{"compound": "wurtzite AlN", "system": "Sc replacing Al (Sc_Al), charge state 0, orientational average", "method": "PBEsol (partly with r²SCAN force constants) + T-matrix and Boltzmann transport", "remark": "the same calculation in r2SCAN missed its lab check", "threshold defect concentration (lowering the lattice thermal conductivity at 300 K by 10%) [cm⁻³]": 9.9e+18, "threshold defect concentration (lowering the lattice thermal conductivity at 300 K by 50%) [cm⁻³]": 1.7e+20}
{"compound": "MgO", "space_group": "Fm-3m", "system": "Pt on Mg's site, charge +2, no free-carrier scattering", "method": "PBEsol (partly with r²SCAN force constants) + T-matrix and Boltzmann transport", "remark": "the same calculation in r2SCAN missed its lab check on dopants that give free carriers; the defect's scattering is probably a little low", "threshold defect concentration (lowering the lattice thermal conductivity at 300 K by 10%) [cm⁻³]": 1.6e+19, "threshold defect concentration (lowering the lattice thermal conductivity at 300 K by 50%) [cm⁻³]": 2.2e+20}
{"compound": "cubic BAs", "space_group": "F-43m, cubic", "system": "Mo replacing B (Mo_B), defect charge -1, carrier-phonon scattering not included", "method": "HSE06 (partly with r²SCAN force constants) + T-matrix and Boltzmann transport", "remark": "the same calculation in r2SCAN missed its lab check on dopants that give free carriers; from a small supercell, whose images affect the defect strongly", "threshold defect concentration (lowering the lattice thermal conductivity at 300 K by 10%) [cm⁻³]": 3.5e+17, "threshold defect concentration (lowering the lattice thermal conductivity at 300 K by 50%) [cm⁻³]": 3.9e+18}
{"compound": "zinc blende GaAs", "system": "C replacing As (C_As), defect charge -1, carrier-phonon scattering not included", "method": "r²SCAN + T-matrix and Boltzmann transport", "remark": "this method missed its lab check on dopants that give free carriers; the defect's scattering is probably a little low", "threshold defect concentration (lowering the lattice thermal conductivity at 300 K by 10%) [cm⁻³]": 2e+19, "threshold defect concentration (lowering the lattice thermal conductivity at 300 K by 50%) [cm⁻³]": 3.8e+20}